Computed values

AlSb (space group F-43m), in shear on (111) along [11-2], other stresses relaxed by RPBE (remark: not checked against measurements) -> engineering shear strain γ at the ideal shear strength 31.5 %